formula  space group  system  method  remark  result  experimental value
CrTaC2  R-3m  spins alternating (0001) planes  GGA-PBEsol  -  density of states N(E) averaged over approximately E_F ± 0.4 eV 0.563 states/eV per atom; maximum site-projected spin moment 1.520 Bohr magnetons; total energy with respect to the ferromagnetically initialized calculation -2.17 meV per Cr atom  -
CrMoN2  P3m1  -0.5% biaxial strain in the (0001) plane  GGA-PBEsol  -  density of states N(E) averaged over approximately E_F ± 0.2 eV 0.534 states/eV per atom; strain energy 1.116 meV atom⁻¹; mean biaxial stress (tension positive) -3.828 GPa  -
HfMoSe3Te  P3m1  -  PBE+D3(BJ)  -  mass density 7.835 g cm⁻³; mean nearest-neighbour (NN) spacing 2.635 Å; a-axis length 3.444 Å; cell length c 13.18 Å; average of the 6 shortest interatomic distances from the Hf site 2.755 Å  -
Mn2CoNi  P4/mmm  -  MACE-MPA-0 (machine-learned potential)  -  G_H 82.81 GPa; modulus of elasticity (Hill average) 212.1 GPa; c11 215.6 GPa; c12 143.0 GPa; c13 125.9 GPa; c33 231.2 GPa  -
BAlAs2  P-3m1  -  MACE-MPA-0 (machine-learned potential)  -  atomic volume 15.7 A^3/atom  -
Cd4BeTe5  R3m  -  PET-MAD-S 1.6 (machine-learned potential)  without LO-TO splitting  maximum zone-center phonon frequency (no LO-TO splitting) 463 1/cm  -
ZrCoH2  Cmmm  -  TPSS  -  density of states N(E) averaged over approximately E_F ± 0.2 eV 0.479 states/eV per atom  -
SiTiN2F2  Cmmm  -  PBE+D3(BJ)  -  density of states N(E) averaged over approximately E_F ± 0.2 eV 0.411 states/eV per atom  -
Ti5NiSnGe  Amm2  -  PET-OMat-S (machine-learned potential)  without LO-TO splitting  maximum zone-center phonon frequency (no LO-TO splitting) 285 1/cm  -
ordered MgS0.6Se0.4  R3m  -  GGA-PBE  without LO-TO splitting  maximum zone-center phonon frequency (no LO-TO splitting) 389 1/cm  -
ordered In0.5Ga0.5Sb  P3m1  -  vdW-DF  without LO-TO splitting  maximum zone-center phonon frequency (no LO-TO splitting) 185 1/cm  -
Mg2Pr3NiSn4  Cmcm  -  GGA-PBE  -  a-axis length 4.610 Å; b 16.55 Å; cell length c 13.64 Å  -
K4ZnP2  C222_1  (001) plane strained biaxially by +1.5%  r²SCAN  -  a-axis length 5.789 Å; b 9.902 Å; cell length c 15.65 Å; mass density 2.100 g cm⁻³; mean nearest-neighbour (NN) spacing 2.867 Å; d_min(Zn–first shell) 2.191 Å  -
Cu3AsSe3S  R3m  same cell size and shape as Cu3TaSe3S  GGA-PBEsol  -  mean nearest-neighbour (NN) spacing 2.384 Å; average of the 4 shortest interatomic distances from the As site 2.412 Å  -
2H-AgCoO2  P6_3/mmc  (0001) plane strained biaxially by +2.25%  SevenNet-0 (machine-learned potential)  -  atomic volume 11.9 A^3/atom  -
Co2Cu  P4/mmm  -  SevenNet-l3i5 (machine-learned potential)  without LO-TO splitting  maximum zone-center phonon frequency (no LO-TO splitting) 334 1/cm  -
TiNbSe2Te2  Pm  -  GGA-PBE  -  atomic volume 26.8 A^3/atom  -
Cu3TeS3Cl  R3m  (0001) plane strained biaxially by -0.8%  GGA-PBE  -  strain energy 0.900 meV atom⁻¹; mean biaxial stress (tension positive) -0.776 GPa  -
YSc2InN4  R3m  -1.2% biaxial strain in the (0001) plane  r²SCAN  -  orientationally averaged effective hole mass (harmonic average) 0.422 m0  -
InGa3N3Sb  P3m1  (0001) biaxial strain, ε_∥ = -1.5%, ε_⊥ = 0  rev-vdW-DF2  -  density of states N(E) averaged over approximately E_F ± 0.2 eV 0.127 states/eV per atom; strain energy 7.139 meV atom⁻¹; mean biaxial stress (tension positive) -4.818 GPa  -
CdHg3Se2Te2  Pm  -  PET-OMAD-S (machine-learned potential)  -  atomic volume 31.5 A^3/atom  -
Sr6Y2V4O15  C2  -  PBE+U  -  atomic volume 15.2 A^3/atom  -
Co2NiAl  Fm-3m  pressure: 6 GPa  GGA-PBEsol  without LO-TO splitting  maximum zone-center phonon frequency (no LO-TO splitting) 373 1/cm  -
Pb4PtO6  R-3c  -  r²SCAN  -  electron effective mass m* 0.40 m0  -
PtNiGeSi  Pmn2_1  (100) plane strained biaxially by +0.8%  GGA-PBE  -  a-axis length 3.533 Å; b 5.555 Å; cell length c 6.022 Å; mass density 9.962 g cm⁻³; mean nearest-neighbour (NN) spacing 2.398 Å; d_min(Ni–first shell) 2.438 Å  -
TiTaC2  R-3m  -  vdW-DF2  -  density of states N(E) averaged over approximately E_F ± 0.2 eV 0.327 states/eV per atom  -
In2AlBi3  P3m1  -  GGA-PBEsol  -  wavenumber of the lowest-lying optical phonon at the Brillouin zone centre (negative if imaginary) 15.97 1/cm  -
ScGe2SbSe5  P3m1  -  rev-vdW-DF2  -  electron effective mass m* 0.58 m0  -
cubic ZnS  -  uniaxially strained by +2.4% along [111], zero transverse strain  HSE  -  calculated smallest valence-to-conduction band gap at the same k-point 2.986 eV  unstrained ZnS (β, F-43m): band gap 3.66 eV
K3ClI2  P-3m1  -  GGA-PBEsol  -  calculated energy band gap 3.78 eV  -
CdSiAsCl  P3m1  -  r2SCAN+rVV10  doubtful  density of states N(E) averaged over approximately E_F ± 0.2 eV 0.171 states/eV per atom  -
ordered HfS0.5Se1.5  P3m1  (0001) plane strained biaxially by +2%  MACE-MPA-0+D3(BJ) (machine-learned potential)  -  atomic volume 24.1 A^3/atom  -